First-principles data

* isolated Ru atom dissolved in a-SiOC (9% C, no H), charge +3, Fermi level at the gap centre, ⟨lowest-energy site⟩ averaged over the simulation cells: DFT (r2SCAN) (remark: not checked against measurements; the glass is a bond-switching model) insertion energy relative to bulk Ru 9.05 eV, incorporation energy relative to an isolated Ru atom 2.78 eV
* an extra Cu atom in amorphous SiOₓ with x = 1.5, charge 0, mean over cells' lowest sites: r²SCAN+rVV10 on r²SCAN geometries (remark: not checked against measurements; the glass is a bond-switching model; the glass settled further in some cells) insertion energy relative to bulk Cu 2.36 eV, incorporation energy relative to an isolated Cu atom -1.78 eV
* hydrogenated amorphous carbon (a-C:H) with 36% H (modelled as C96H54), one Ar atom, at one cell's lowest site, centred 2.4 Å from the nearest atom of the undisturbed glass, closest contact Ar to H 2.55 Å: r²SCAN+rVV10 (remark: not checked against measurements; the glass is a bond-switching model) incorporation energy E_inc (free-gas reference, negative means bound) -0.05 eV, zero-point correction to the dissolution energy 0.02 eV
* interstitial Li in amorphous BN with sp²-hybridized bonding, charge +1, Fermi level at the gap centre, ⟨lowest-energy site⟩ averaged over the simulation cells: DD-PBE0 on r²SCAN geometries (remark: not checked against measurements; the glass is a bond-switching model; the glass settled further in some cells) incorporation energy relative to an isolated Li atom -3.46 eV
* hydrogenated amorphous Si network (H₁₂Si₁₀₈) in which 10% of the atoms are H, one NH3 molecule, lowest-energy solute site in one amorphous cell, centred 2.37 Å from the nearest atom of the solute-free host, minimum solute–host separation r(N–Si) = 2.13 Å: rev-vdW-DF2 on r²SCAN+rVV10 geometries (remark: not checked against measurements; a learned potential made the glass) incorporation energy E_inc (free-gas reference, negative means bound) -0.14 eV
* tetragonal CuAl₂ (I4/mcm, no. 140), chromium-for-aluminum substitution, chemical potentials bounded by the elemental phases or spontaneous vacancy formation, competing compounds not considered: optB86b-vdW on r²SCAN geometries (remark: not checked against measurements) solution energy of Cr under Cu-rich conditions, relative to bulk Cr 0.81 eV, solution energy of Cr under Al-rich conditions, relative to bulk Cr 1.05 eV
* cubic Al₃Sc (Pm3̄m, no. 221), iron-for-scandium substitution: RPBE on r²SCAN geometries (remark: not checked against measurements) Fe impurity formation energy, referenced to bulk Fe and bulk Sc 2.16 eV
* Al atom dissolved interstitially in amorphous Al₂O₃, charge +3, Fermi level at the gap centre, ⟨lowest-energy site⟩ averaged over the simulation cells: HSE06 on r²SCAN geometries (remark: not checked against measurements; a learned potential made the glass) incorporation energy relative to an isolated Al atom -6.30 eV